LuLi2KSb2 in P-3m1 by HSE06 → calculated E_g^dir 1.718 eV
NbSe2IBr in P-1, two-dimensional crystal, 4L by r2SCAN+D3(BJ) → calculated E_g^dir 1.218 eV